First-principles data

Task: estimate the r²SCAN result for a (0 1 0)-oriented TiZr2N2 surface (C2/m).
Answer: surface energy 1.7 J/m2

Q: What does r²SCAN give for a (0 1 1)-oriented Rb2Te3 surface (Pnma)?
A: The surface energy is 0.1 J/m2.

Q: What does r²SCAN give for the (10-11) surface of KNi2Ga9 (P6/mmm) (no spin)?
A: The surface energy is 0.7 J/m2.

Q: What does r²SCAN give for the (11-1) surface of LaCuSe2 (P21/c)?
A: The surface energy is 0.4 J/m2.